Simulation summary

Compound  Case  Functional  Distance between Mo and its nearest neighbor S in the +1 charge state [Å]  off-center distance of the Mo dopant, charge state +1 [Å]  Distance between Mo and its nearest neighbor S in the 0 charge state [Å]  off-center distance of the Mo dopant, charge state 0 [Å]
CdI2-type hafnium disulfide  Mo at the Hf position (Mo_{Hf})  HSE06  2.23  0.31  2.45  0.01